Computed values

Calculations on AgIn(CO3)2 (R-3) with HSE yield a formation energy of -1.31 eV/atom.